DFT results

hexagonal diamond tin (space group P63/mmc, #194), (0001) surface plane, slab thickness 7.6 Å, H-passivated; DFT-PBEsol; calculated Eg (direct): 0.155 eV; vs experiment: bulk Sn (α, Fd-3m): band gap = 0.0 eV (300 K)
orthorhombic Si2CGe (space group Pmn21, #31), (1 1 0) surface plane, film thickness 9.2 Å; DFT-r2SCAN; workfunction: 4.38 eV
tetragonal ordered Mg0.5Zn0.5O (space group P-4m2, #115), Cu_Mg, 1 of 8 replaced; optB88-vdW; total magnetic moment per cell: 1 Bohr magnetons; maximum spin magnetic moment on a single atom: 0.554 Bohr magnetons
tetragonal lithium cyanamide (space group I4/mmm, #139), (1 0 0) surface plane, film thickness 3.7 Å; DFT-PBE; E_surf: 0.34 J/m^2